Calculated properties

gaseous NiF⁻, triplet, anion of: nickel monofluoride | ωB97M-V//ωB97X-D3(BJ) (remark: the singlet is spin-contaminated, so the true gap is probably about twice this; a ground state's spin is unsure; an electronic state is unsure) | singlet energy relative to the triplet (without ZPE) 0.30 eV